First-principles data

Compound	Case	Functional	Remark	Theoretical Ē(lowest majority-spin Mn d gap level) − E_VBM [eV]	Theoretical bottom of the lowest majority-spin Mn d level in the gap (above the valence band edge) [eV]	Theoretical top of the lowest majority-spin Mn-d gap state relative to the VBM [eV]	Occupation of the lowest majority-spin Mn d level in the band gap [%]	Share on Mn of the lowest majority-spin Mn d level in the gap [%]
Si:Mn (Fd-3m, [Mn] = 3.9×10²⁰ cm⁻³, 0.781% of Si sites)	regularly spaced neutral dopants, constrained to the pristine r2SCAN cell, no SO coupling	r2SCAN	not checked against measurements; the valence band edge is ill-defined	0.30	0.16	0.67	54	30
β-Ga2O3 (C2/m) with Mn on 8.33% of the Ga sites (3.2×10²¹ cm⁻³)	periodic array of neutral dopants, site beside 6 O, at the undoped r2SCAN lattice, site symmetry m, no spin-orbit coupling	r2SCAN	not checked against measurements; another form is close in energy, and other methods may prefer it	1.78	1.60	1.96	100	60